compound & symmetry & case & method & result \\
\hline
HfMoSb4 & Cm & - & DFT-PBE & mass density 9.02 g/cm3; decomposition energy ΔE_d (compound minus competing phases) -3 meV/atom; E_coh per atom 4.12 eV per atom; density of states at the Fermi level 0.14 per eV per atom \\
Sc2Si3 & No. 51 & no spin & DFT (r2SCAN) & volume 17.4 Å3/atom \\
CuRuO3 & No. 204 & - & DFT (r2SCAN) & volume 10.0 Å3/atom \\
EuIrGe & No. 109 & - & DFT (r2SCAN) & shear modulus G 23 GPa; E 64 GPa \\
NaMnFeH7 & No. 44 & - & DFT-PBE & site magnetic moment (max.) 3.37 μB; saturation magnetisation μ_0M_s 0.74 T; magnitude of the spin polarization at the Fermi level 100 %; energetic preference for ferromagnetism over the lowest-lying alternative ordering 0.0 meV per magnetic atom \\
YHfTaO6 & No. 7 & - & DFT (r2SCAN) & mass density 8.27 g/cm3; E_coh per atom 7.53 eV per atom \\
Cu2ZnMn2Se4 & No. 42 & - & DFT (r2SCAN) & heat of formation -0.60 eV per atom \\
YH2Cl & No. 11 & - & r2SCAN+rVV10 & heat of formation -1.39 eV per atom \\
Pt8B & Fm-3m & - & DFT (r2SCAN) & mass density 19.80 g/cm3; E_coh per atom 5.78 eV per atom; density of states at the Fermi level 1.07 per eV per atom \\
NaLi2AuO2 & No. 72 & - & HSE06+D3 & heat of formation -1.35 eV per atom \\
KNbSe2 & No. 194 & gap: HSE06, wavelength: 589, thickness: 500 & an independent-particle absorption spectrum (r2SCAN+rVV10, shifted to HSE06's gap) & calculated blueshift of the optical absorption onset from the electronic band gap 0.20 eV; variation of the optical absorption onset with polarisation 0.42 eV; linear absorption coefficient at a wavelength of 589 nm 29.84 per μm; photovoltaic efficiency limit for an absorber thickness of 500 nm 27.0 %; refractive index n (λ = 589 nm) 3.74; birefringence at 589 nm 1.622 \\
CaHo2S4 & No. 122 & no spin & DFT-PBE & bulk modulus 67 GPa \\